With TM, we obtain for Mo₃Al₂Si₄ in C2 a density of states within about 0.2 eV of the Fermi level of 0.491 states/eV per atom.

Calculations on W2N in P63/mmc (+3% biaxial strain in the (10-10) plane) with r2SCAN yield a lowest optical phonon at the zone centre (negative if imaginary) of 49.55 cm⁻¹.

With HSE06, we obtain for TaPd₂ in Immm (-2.25% uniaxial strain along [001], other dimensions held) a calculated band gap of 0.0 eV.

With PBEsol, we obtain for BeZnSeTe in R3m a lowest optical phonon at the zone centre (negative if imaginary) of 35.92 cm⁻¹.

With r²SCAN+D3(BJ)-ATM, we obtain for silver aluminum telluride in R3̄m a static permittivity of 11.

With GAM, we obtain for CaAuSb in P6₃mc (remark: doubtful: this method may have relaxed the cell to another structure than the given one; without LO-TO splitting) a top optical phonon of 164 cm-1.

Calculations on HOF in P2₁2₁2₁ with SCAN+rVV10 yield a calculated smallest direct gap of 3.981 eV.

Calculations on Ti₆Se₅O in P6̄2m with BEEF-vdW yield a density of states within about 0.4 eV of the Fermi level of 0.395 states/eV per atom.

With HSE06+D3, we obtain for Hg₃As₂BrCl in P1 a density of 6.776 g/cm³, a mean distance to the nearest neighbour of 2.478 Å, a lattice constant a of 4.453 Å, a lattice constant b of 5.995 Å, a lattice constant c of 8.468 Å and a mean distance from Cl to its nearest neighbour of 2.424 Å.

With LDA, we obtain for Mn2FeNi in Pmm2 (at 4 GPa) a lowest optical phonon at the zone centre (negative if imaginary) of 154.5 cm⁻¹.

Calculations on FeNi₅Ga₂ in I4/mmm with PBEsol yield a volume of 11 Å³/atom.

With PET-MAD-S 1.6 (machine-learned potential), we obtain for Ag2ScF5 in Immm a volume of 14 Å³/atom.